Formula; Symmetry; Method; Reflectance (450 nm) [%]; Reflectance (550 nm) [%]; Reflectance (633 nm) [%]; Reflectance (650 nm) [%]
monoclinic LaThNi₂; P2₁/m; r2SCAN; 55; 57; 57; 58
tetragonal Cr₂MnCo; P4mm; r2SCAN; 55; 53; 56; 56
orthorhombic V₆W₅Ru; Immm; r2SCAN; 55; 58; 60; 61
SrMgPt; Pnma; r2SCAN; 44; 59; 61; 61
hexagonal Zr₄AlPN₂; P6̄m2; r2SCAN; 58; 53; 52; 52
tetragonal Y₄ZrPd₁₅; P4/mmm; r2SCAN; 60; 54; 51; 50
tetragonal ZrTi₂GaC; P4/mmm; r2SCAN; 56; 52; 47; 46
SrLaMn2O6; I-42m; r²SCAN+U; 8; 18; 24; 24
hexagonal DyPt₄In₄; P6₃/mmc; r2SCAN; 43; 51; 60; 60
tetragonal BaLaRh₂N₂; P4̄m2; r2SCAN; 45; 47; 41; 44
tetragonal Au₆ZnSb; P4/mmm; r2SCAN; 60; 68; 72; 73
orthorhombic Au₈Ga; Immm; r2SCAN; 47; 63; 82; 83